DFT results

ScNb2O6 in P2_1, monoclinic | PET-OMat-S (machine-learned potential) | atomic volume 12.3 Å³/atom
Ga6AlNSb6 in Imm2 | PET-OMAD-S (machine-learned potential) | atomic volume 25.1 Å³/atom
Ge2Si in I4/mmm, tetragonal, started as I4/mmm | AM05 | atomic volume 18.9 Å³/atom
AuAg8 in I4/mmm, tetragonal, +1.5% biaxial strain in the (001) plane | PET-MAD-S 1.6 (machine-learned potential) | atomic volume 17.6 Å³/atom
Hf3Pt in Cmcm, orthorhombic | PET-OMat-S (machine-learned potential) | atomic volume 20.7 Å³/atom
BaBi2In2O7 in R32, rhombohedral | HSE | atomic volume 21.3 Å³/atom
HfZrO4 in I41/a | DFT-LDA | atomic volume 10.7 Å³/atom
NbW2S3Te3 in Cm, monoclinic | rVV10 | atomic volume 23.5 Å³/atom
Co6NiTa2Sn2 in P3m1, trigonal | r²SCAN | atomic volume 13.6 Å³/atom
YPd2Zn in Pmma | rMS-RPBEl | atomic volume 19.0 Å³/atom
Ga7AlAs2Sb6 in Pm, +1.6% biaxial strain in the (001) plane | GGA-PBEsol | atomic volume 27.6 Å³/atom
Ti4PdCu in I422, tetragonal | EAM (force field) | atomic volume 16.9 Å³/atom